According to a mean-field microkinetic model on r²SCAN+rVV10//rev-vdW-DF2 (worse than guessing on published processes), thermal ALD of Mo on Mo(110) from Mo((CH3)3CN)2(N(CH3)2)2, then NH3, then H2 (doses: 10 Pa for 2 s then 100 Pa for 10 s then 100 Pa for 10 s, with 5 s purges) (remark: this model missed its lab check; the model has no sink for the precursor's carbon, so any that stays limits growth; no growth of Mo, with solid MoC favoured; that may be false, as this functional puts deposition too far uphill; not yet steady) has a net areal density of Mo atoms added per cycle at 100 °C of 0.00 atoms/nm².
According to r²SCAN, Sc on Si's site in 4H-SiC [P63mc] (on the quasi-cubic site of Si, net spin 1 μB at charge 0 and 0 μB at charge -1) (remark: this method missed its lab check) has an ε(0/-) − Ev of 0.23 eV and an Ec − ε(0/-) of 2.38 eV. Measurements on SiC (6H, P63mc) find a defect level above the valence band of 0.55 eV (for Sc, acceptor, thermal ionisation energy, one of two values, Hall or admittance spectroscopy) and a defect level above the valence band of 0.24 eV (for Sc, acceptor, thermal ionisation).
According to DD-PBE0 on HSE06 geometries, Ge_Al in AlN (charge 0, spin 1/2, about Cs symmetry, nucleus: N with 3 Al at 1.86 to 1.90 Å and 1 Ge at 1.99 Å, 1.99 Å from the atom with the most spin, mean of 2 alike) (remark: this charge is never the stable one) has a ¹⁴N Fermi contact hyperfine constant of 80.4 MHz, a dipolar hyperfine coupling T of ¹⁴N (A∥ = A_iso + 2T) of 6.74 MHz, a ¹⁴N nuclear quadrupole coupling constant of 1.42 MHz and a Voronoi spin population of the atom of 0.153 electrons.
According to r²SCAN+rVV10, the reaction Si-N + H2O → Si-OH + H-N of one molecule with one Si-N bond in amorphous SiBCN with 8% H (modelled as Si28B24N54C8H10) (at one 1.74 Å bond picked as typical, with the attacked Si bonded to 4 N, and the leaving N to 1 B and 2 Si at angles of 116° and 121° to the bond) (remark: this method missed its lab check on reaction energies; the glass is a bond-switching model; other bonds change too; this glass's gap and easiest reactions may be those of defects; the attacked bond doesn't fully break) has a reaction energy relative to the gas-phase molecule and the pristine glass (negative = exothermic) of 0.66 eV.
At the ωB97X-D3(BJ) level, the gas-phase conversion of NbBr5 to Nb(SiH3)Br4 via silylation by SiH4 with release of HBr shows a r(Nb–Br) of the reacting bond in the first reactant of 2.45 Å, a Mayer bond order of the reacting Nb-Br bond in the first reactant of 1.16, a Nb Hirshfeld charge (first reactant) of 0.61 e, a length of the reacting H–Si bond in the second reactant of 1.48 Å and a Mayer's bond order for the reacting hydrogen-silicon bond in the second-listed reactant of 0.96.
At the ωB97M-V//ωB97X-D3(BJ) level, dissociative electron attachment to gas-phase SiBr2I yielding SiBr2⁻ + I (remark: not checked against measurements) shows an Eth (thermochemical, 0 K) of -0.11 eV.
According to rev-vdW-DF2, the band of the Si-H stretch of SiH bonded to three Si (2 modes per cell) at the reacting site after the step H* + H* → H2(g) (with one atom from each of two neighbouring top atoms that aren't dimerised (SiH-H and SiH-H); each site atom also has an outer H) on H-covered Si(001)-2×1 (2.4 nm² cell) (remark: the product may have lower forms) has an intensity-weighted centroid of the harmonic frequencies of 2081 cm⁻¹.
At the r²SCAN+rVV10//rev-vdW-DF2 level, the (10-13) surface of VSi2 [P6222] (outer planes as cut: V2/Si/Si2/V at depths of 0.0/0.3/0.6/0.9 Å) (remark: not checked against measurements) shows a vacuum work function of 4.0 eV. In the lab, VSi2 (P6222) shows a work function of 3.2 eV (298 K).
According to r²SCAN, Al_Os in cubic AlOs [Pm-3m] has a defect relaxation volume (108-site supercell) of 2.7 Å^3 and a Q_Bader(Al), antisite of 1.02 e.
According to GGA-PBEsol, polar orthorhombic (Pca21) ZrO2 with Mg on 3.12% of the cation sites and compensating vacancies on 1.56% of the O sites ((111) film at 0% biaxial strain, one quasi-random Zr31MgO63 cell, single domain, axis 1 the long one and 3 along the polarization as counted from fluorite) (remark: not checked against measurements) has a C11 of 344 GPa, a C22 of 363 GPa, a C33 of 361 GPa, a C23 of 123 GPa, a C13 of 108 GPa and a C12 of 136 GPa.
According to r²SCAN+rVV10//rev-vdW-DF2, the reaction Rh(cod)(Cp)* → Rh(Cp)* + cod* on Rh(111) precovered with 5.7 NH per nm² (1.57 nm² cell, cod: 1,5-cyclooctadiene) (remark: the same calculation in rev-vdW-DF2 missed its lab check on clean surfaces' barriers; DFT didn't follow the whole path; the slab's lower magnetic state isn't used; it binds differently on the clean surface; the clean surface's value is doubtful) has a ΔΔE_TS (covered − clean, each vs. gas phase) of 1.27 eV.
According to rev-vdW-DF2//r²SCAN+rVV10, the reaction NH2(surface) + 1/2 Cl2(g) → Cl(surface) + 1/2 N2(g) + H2(g) on β-phase Si3N4(0001) with 6.0 nm⁻² NH2 and 6.0 nm⁻² NH, with 6.0 nm⁻² NH2 exchanged for Cl (lateral cell area of 1.50 nm²) (remark: not checked against measurements) has an avg. reaction energy, zero to current coverage of -0.36 eV.
At the transition-state theory on CCSD(T)//PBE0-D3(BJ) level, the gas-phase reaction GeEt4 + HF → GeEt3F + C2H6 (remark: not checked against measurements; the barrier from the reactants' complex may be much higher) shows a log10 of the pseudo-first-order rate constant in s⁻¹ at 100 Pa of co-reactant and 200 °C of -14.5, a log10 of the pseudo-first-order rate constant in s⁻¹ at 100 Pa of co-reactant and 300 °C of -11.4 and a log10 of the pseudo-first-order rate constant in s⁻¹ at 100 Pa of co-reactant and 400 °C of -9.1.
According to scalar-relativistic LDA, an isolated neutral Sb–Te atom pair (zero of energy at infinitely separated atoms, lowest electronic state obtained) (remark: not checked against measurements) has a pair interaction energy at an interatomic distance of 2.4 Å of -3.808 eV.
At the ωB97M-V//ωB97X-D3(BJ) level, the gas-phase dissociation W(SiMe3)F5⁻ → W(SiMe3)F4 + F⁻ (remark: not checked against measurements) shows a ΔE of dissociation at 0 K of 3.63 eV.
At the PBEsol + non-self-consistent spin-orbit coupling on rescaled r²SCAN geometries level, a free-standing 1.47 nm diameter [100] nanowire of cubic AlIr [Pm-3m] (38 atoms/cell, cell formula Al19Ir19, 300 K, I ∥ wire axis) (remark: not checked against measurements) shows a ballistic electrical conductance for a chemical potential shift of -0.2 eV of 15.1 G₀, a ballistic electrical conductance for a chemical potential shift of -0.1 eV of 14.4 G₀, a ballistic electrical conductance for a chemical potential shift of +0.1 eV of 15.1 G₀ and a ballistic electrical conductance for a chemical potential shift of +0.2 eV of 14.7 G₀.